Crystal, Method, Volume added by the dopant [Å³], Energy left once the dopant is taken out [eV], "Volume change left once the dopant is taken out, in size [Å³]"
"P-doped a-Zr0.50Si0.50/Si contact sample 2 (dopant on Si site 2, layer 2, coordination: 1 Zr + 4 Si)", r2SCAN, -3.03, 0.00077, 0.032
"As substituting for Si in plane 2 (site 1, 4 Si neighbors) at the a-Ti0.50Si0.50/Si interface, sample 15", r2SCAN, 2.39, 0.00031, 0.082
"In substituting for Si in plane 2 (site 4, 4 Si neighbors) at the a-Ti0.50Si0.50/Si interface, sample 24", r2SCAN, 6.66, 9e-05, 0.077
"Al substituting for Si in plane 3 (site 1, 4 Si neighbors) at the a-Ti0.33Si0.67/Si interface, sample 2", r2SCAN, -1.05, -4e-05, 0.52
"P for Ge in plane 2 (site 2, with 4 Ge as neighbours) at a contact of amorphous Ti0.50Ge0.50 on Ge, sample 1", r2SCAN, -3.39, 0.00041, 0.26
"Se for Si in plane 2 (site 2, with 4 Si as neighbours) at a contact of amorphous Ni0.50Si0.50 on Si, sample 4", r2SCAN, 6.43, -0.00015, 0.15
"B for Ge in the film (site 11, with 6 Ti and 2 Si as neighbours) at a contact of amorphous Ti0.50(Si,Ge)0.50 on Si0.5Ge0.5, sample 10", r2SCAN, -10.8, 0.25, 2.4
"Se substituting for Si in plane 1 (site 1, 4 Si neighbors) at the a-Pt0.50Si0.50/Si interface, sample 1", r2SCAN, 4.51, 0.0018, 0.16
"Ga substituting for Si in plane 3 (site 1, 4 Si neighbors) at the a-Ti0.50Si0.50/Si interface, sample 22", r2SCAN, 1.33, 0.00069, 0.11
"P-on-Si substitution with 3 Ni, 2 Ge and 1 Si neighbours at the a-Ni0.50(Si,Ge)0.50-on-Si0.5Ge0.5 contact (layer 1, site 3, sample 3)", r2SCAN, -2.61, 0.0019, 0.074
"B substituting for Si in plane 3 (site 1, 4 Si neighbors) at the a-Ti0.50Si0.50/Si interface, sample 11", r2SCAN, -11.9, 0.00088, 0.19
"Al-for-Ge substitution at plane 5, site 3 (1 Ge + 3 Si coordination) in a-Ti0.33(Si,Ge)0.67-on-Si0.5Ge0.5 contact sample 4", r2SCAN, 1.51, 0.00053, 0.17